Q: What does DFT (r2SCAN) give for an isolated [100] wire in vacuum, 1.48 nm in diameter, of HfSi2 (space group Cmcm, no. 63) (longitudinal transport at 300 K, one 39-atom Hf13Si26 unit per period) (remark: not checked against measurements; partly reconstructed from the ideal cut; very sensitive to the Fermi level)?
A: The ballistic-limit conductance (chemical potential shift Δμ = -0.2 eV) is 4.85 G₀, the ballistic-limit conductance (chemical potential shift Δμ = -0.1 eV) is 3.77 G₀, the ballistic-limit conductance (chemical potential shift Δμ = +0.1 eV) is 5.48 G₀ and the ballistic-limit conductance (chemical potential shift Δμ = +0.2 eV) is 5.96 G₀.

Q: What does DFT (r2SCAN) give for W on Hf's site next to interstitial H in monoclinic HfO2 (space group P21/c) (net spin 1 μB at charge +2 and 2 μB at charge +1, in a metastable form at charge +1) (remark: the spin is unsure; the pair isn't bound at some charges; the host also self-traps holes; such energies were too low in their lab check)?
A: The vertical emission energy for recombination of a valence band hole with the defect in charge state +1 is 1.71 eV and the E_abs for hole photoemission to the valence band from q = +2 (vertical) is 3.51 eV.

Task: estimate the r²SCAN+rVV10 result for the reaction W-O + HCl → W-Cl + H-O of one molecule with one W-O bond in glassy WO3 (at one 1.7 Å bond picked for a low transition state, with the attacked W bonded to 5 O, and the leaving O to 1 W) (remark: this method missed its lab check on reaction energies; a learned potential made the glass; other bonds change too; its cells are open ones, with large voids; the search is unsure in glasses with a metal; the attacked bond doesn't fully break).
Answer: reaction free energy (25 °C, 1 bar of each gas) -0.53 eV, reaction free energy (400 °C, 1 bar of each gas) 0.03 eV and reaction free energy (900 °C, 1 bar of each gas) 0.74 eV

Task: estimate the RPBE result for a single Ti adatom on Mo(110) under 3% of biaxial compression (remark: not checked against measurements).
Answer: ΔE_hop, easy direction 0.315 eV

Task: estimate the RPBE result for an O vacancy near the interface of amorphous Al2O3 on single-layer MoS2 (6.2 Å into the amorphous Al2O3 from interface 1, total charge 0, reaction: the O vacancy + H2 → 2 H on its cations) (remark: one path at one site in one model; may include a change elsewhere in the stack; the H2 is bound to the site; not checked against measurements).
Answer: EIS relative to neutral site + H2(g) 1.18 eV and FS energy referenced to the separated reactants, neutral site and gas-phase H2 -1.31 eV

Task: estimate the DFT (r2SCAN) result for Al on Zr's site next to Si on Zr's site in monoclinic ZrO2 (space group P21/c) (in its lowest form at each charge) (remark: not checked against measurements).
Answer: ΔV_rel (q = -1, EF = EV) -3.3 Å^3, relaxation volume of the defect with charge -1, electron chemical potential at the CBM -3.4 Å^3, ∂E^f/∂ε_biax, (001) plane, tensile ε > 0, q = -1, EF = VBM 304 meV/% and slope of defect formation energy vs. tensile strain, uniaxial stress along [100], charge -1, Fermi level at the valence band edge 55 meV/%

Task: estimate the rev-vdW-DF2//r²SCAN+rVV10 result for the reaction O-SnMe(NMe2)2* + H2O → O-SnMe(NMe2)(OH)* + HNMe2 (co-reactant's ligand exchange; following O-H* + SnMe(NMe2)3 → O-SnMe(NMe2)2* + HNMe2; the grafted Sn is bonded to one O and one OH of the surface) on hexagonal wurtzite ZnO(0001) surface hydroxylated with 5.6 bridge-bonded OH per nm² (1.08 nm² simulation cell) (remark: not checked against measurements; the polar slab has an unscreened field; the reference surface relaxed to a lower form; the surface rearranged as it relaxed).
Answer: adsorption energy before reaction (negative if bound) -1.22 eV, net reaction energy including product desorption, from separated reactants to separated products -0.70 eV, reaction energy ΔE, separated reactants → adsorbed products (before desorption) -1.14 eV and ΔE_des of the gaseous product 0.44 eV

Task: estimate the ωB97M-V//r²SCAN+rVV10 result for the ligand transfer F* + SiBr(CH3)3 → Br* + SiF(CH3)3, which hands Br to a top Ga atom (originally bonded to 3 F and 2 O) on fluorinated β-Ga2O3 (010) surface with an F coverage of 11.6 nm⁻² (in-plane supercell area: 1.37 nm2) (remark: not checked against measurements; the ligand ends on another atom; the surface is metastable, as it has a lower form).
Answer: reaction energy ΔE = E(separated products) − E(separated reactants) -0.92 eV and energy change on desorption of the gaseous product 0.56 eV

Task: estimate the DFT (r2SCAN) result for an O atom (bonded to 1 In and 3 Zn; 2.69 Å from the defect) at an O vacancy with one H 3.7 Å away (charge -1; as H on metal; the missing O was bonded to 1 In and 2 Zn; the metals nearest to the vacant site are Zn at 1.7 Å, In at 1.8 Å, Zn at 1.8 Å, Zn at 3.0 Å and In at 3.4 Å) in a-InZnO (In:Zn = 2:1) (remark: such values missed their lab check; a learned potential made the glass; it may ionize in a larger cell; metals trap two of the electrons, and in HSE06 such forms are almost never as stable as charge +1).
Answer: ¹⁷O quadrupole coupling constant (C_Q) 2.48 MHz and EFG asymmetry parameter η 0.60

Q: What does transition-state theory on r²SCAN+rVV10 give for the reaction O-H* + SiH3Me → O-SiH2Me* + H2 (first ligand exchange) on hydroxylated α-Al2O3(0001), with 15.3 bridging OH per nm² (1.37 nm² cell) (remark: this method missed its lab check on barriers; a higher saddle may lie on the way)?
A: The log10 of the pseudo-first-order rate constant (s⁻¹) for reaction of a free site with the gas at 1 Torr and 100 °C is -10.6, the log10 of the pseudo-first-order rate constant (s⁻¹) for reaction of a free site with the gas at 1 Torr and 200 °C is -8.2, the log10 of the pseudo-first-order rate constant (s⁻¹) for reaction of a free site with the gas at 1 Torr and 300 °C is -6.6, the log10 of the pseudo-first-order rate constant (s⁻¹) for reaction of a free site with the gas at 1 Torr and 400 °C is -5.5, the lg(k/s⁻¹) for passage over the barrier from the adsorbed state at 100 °C is -4.5 and the lg(k/s⁻¹) for passage over the barrier from the adsorbed state at 200 °C is -1.2.

Q: What does PBEsol on HSE06 geometries give for a substitutional Mo impurity in diamond-cubic Ge (at the measured lattice, charge 0, spin 1, about Td symmetry, nucleus: Ge with 3 Ge at 2.45 Å and 1 Mo at 2.49 Å, 2.49 Å from the atom with the most spin, mean of 4 alike)?
A: The site spin magnetisation (Voronoi-cell integration) is 0.011 electrons.

Task: estimate the hybrid DFT (HSE06) result for Be substituting for Ga paired with Ca substituting for Ga in wurtzite GaN (spin magnetic moments of 1 and 0 μB in charge states +1 and 0, respectively) (remark: such barriers missed their lab check, and real ones can be far lower).
Answer: classical activation energy for electron capture at charge +1, from the CC diagram 0.81 eV and classical thermal barrier for hole capture from the 1D configuration-coordinate model, starting charge state 0 0.08 eV